- Mg2CdZn2Te5 (No. 119), Nd_Cd defect, under the most favorable growth conditions for the defect: r2SCAN+rVV10 with HSE06 band edges midgap formation energy 1.53 eV
- ZnBe3Se4 (No. 215), Zn_Se defect, under the most favorable growth conditions for the defect: r2SCAN with HSE06 band edges midgap formation energy 3.31 eV